formula & space group & method & remark & result \\
\hline
MgNi5Al6 intermetallic & Cmmm, orthorhombic & r2SCAN meta-GGA & - & interband ε2 at 3 eV 11; interband ε2 at 5 eV 13 \\
Na4PaF10 & P4/m & r2SCAN meta-GGA & - & F–F nearest-neighbor distance 2.00 Å; dNN(Pa–F) 2.20 Å; dNN(Na–F) 2.30 Å \\
CaTiTaIr2 intermetallic & I-4m2, tetragonal & r2SCAN meta-GGA & metallic, and in good metals electrons carry most of the heat & K/μ 3.21; longitudinal acoustic velocity 4.46 km/s; sound velocity vT (shear mode) 2.09 km/s; mean acoustic wave velocity 2.36 km/s; θD 258 K; minimal lattice thermal conductivity (k_min) 0.65 W m-1 K-1 \\
TiNbAl2 intermetallic & I-4m2, tetragonal & r2SCAN meta-GGA & - & interband ε2 at 3 eV 16; interband ε2 at 5 eV 7.3 \\
SrCu7F12 & Im-3 & r2SCAN meta-GGA & - & dNN(Cu–F) 2.03 Å; dNN(Sr–F) 2.70 Å \\
V5W4Mn intermetallic & P4/mmm, tetragonal & r2SCAN meta-GGA & - & average Bader volume of V 10.5 Å³; average Bader volume of W 18.8 Å³; average Bader volume of Mn 14.8 Å³ \\
calcium niobium platinum germanide (Ca2NbPt4Ge3) & P-4m2, tetragonal & r2SCAN meta-GGA & - & 4p orbital population per Ge atom (occupied states) 3.2; centre of gravity of the occupied Ge 4p states with respect to the Fermi energy -3.85 eV \\
AcAl3(BO3)4 & R32 & r2SCAN meta-GGA & - & Vzz at the Al nucleus 0.55 ×10²¹ V/m²; Al-site field-gradient asymmetry parameter 0.04; Al NQCC (absolute value) 1.96 MHz; maximum aluminum nuclear quadrupole resonance (NQR) frequency 0.587 MHz; Vzz at the Ac nucleus -18.0 ×10²¹ V/m²; Ac-site field-gradient asymmetry parameter 0.00 \\